First-principles data

## CoGe in P63/mmc
SevenNet-0 (machine-learned potential) results
remark: doubtful: it relaxed to a cell whose proportions differ from the given one's by over 8%
total energy with respect to the P213 structure: 76.77 meV atom⁻¹